{"formula": "Ga2Si2O7", "sg": "Fdd2, No. 43", "xc": "DFT-r2SCAN", "formation enthalpy [eV per atom]": -2.53}
{"formula": "cubic nickel diphosphide", "sg": "Pa-3, No. 205", "measured": "NiP2 (C2/c): formation enthalpy -40 kcal/mol, or -0.578 eV/atom (298 K)", "xc": "DFT (LDA)", "formation enthalpy [eV per atom]": -0.53}
{"formula": "Lu6Mg5Ge5O24", "sg": "I-42d, No. 122", "xc": "DFT-r2SCAN", "formation enthalpy [eV per atom]": -2.94}
{"formula": "BaMgPF", "sg": "P4/nmm", "xc": "DFT-r2SCAN", "formation enthalpy [eV per atom]": -2.31}
{"formula": "InAlAs2", "sg": "Pna21", "xc": "DFT-r2SCAN", "formation enthalpy [eV per atom]": -0.50}
{"formula": "Cu11Au7Si2", "sg": "Cm, No. 8", "xc": "DFT-r2SCAN", "formation enthalpy [eV per atom]": -0.03}
{"formula": "Cd7(BF4)2S6", "sg": "P1, No. 1", "case": "no spin", "xc": "r2SCAN+rVV10", "formation enthalpy [eV per atom]": -1.76}
{"formula": "MgPd4", "sg": "P2_13, No. 198", "xc": "DFT-r2SCAN", "formation enthalpy [eV per atom]": -0.32}